[r2SCAN+rVV10] initially bare Mo(211), after adsorbing 12.4 S per nm², 0.97 nm² cell (remark: a rebuilt layer, which a real surface needn't reach; r2SCAN+rVV10's magnetism here may be an artefact): mean Bader charge (added S bonded to 4 Mo) = -0.80 e, mean S-Mo bond length (added S bonded to 4 Mo) = 2.457 Å
[r2SCAN+rVV10] GaN(0001), with OH on three in four of the top Ga atoms and H2O on the rest, after replacing 8.6 OH per nm² by Br, 1.05 nm² cell (remark: a rebuilt layer, which a real surface needn't reach; the polar slab has an unscreened field; the starting surface has a lower form): mean Bader charge (added Br bonded to 1 Ga) = -0.52 e, mean Br-Ga bond length (added Br bonded to 1 Ga) = 2.318 Å
[r2SCAN+rVV10] initially bare tetragonal SrTiO3(001), TiO2-ended, after adsorbing 2.5 HCl per nm², 1.21 nm² cell: mean Bader charge (added Cl bonded to 1 Ti) = -0.59 e, mean Cl-Ti bond length (added Cl bonded to 1 Ti) = 2.253 Å
[r2SCAN+rVV10] HBr-covered hexagonal La₂O₃(0001) (5.8 HBr per nm², starting from the bare surface), 1.20 nm² surface cell (remark: a rebuilt layer, which a real surface needn't reach): mean Bader charge (added Br bonded to 3 La) = -0.71 e, mean Br-La bond length (added Br bonded to 3 La) = 3.110 Å
[r2SCAN+rVV10] initially bare Nb(110), after adsorbing 3.3 F per nm², 0.92 nm² cell: mean Bader charge (added F bonded to 3 Nb) = -0.80 e, mean F-Nb bond length (added F bonded to 3 Nb) = 2.245 Å
[r2SCAN+rVV10] initially unpassivated GaAs(110) with oxygen adsorbed to an areal density of 8.9 atoms/nm², 1.35 nm² surface cell (remark: a rebuilt layer, which a real surface needn't reach): mean Bader charge (added O bonded to 1 As and 1 Ga, with at least one of those over 0.6 Å above it) = -1.26 e, mean O-Ga bond length (added O bonded to 1 As and 1 Ga, with at least one of those over 0.6 Å above it) = 1.827 Å, mean O-As bond length (added O bonded to 1 As and 1 Ga, with at least one of those over 0.6 Å above it) = 1.737 Å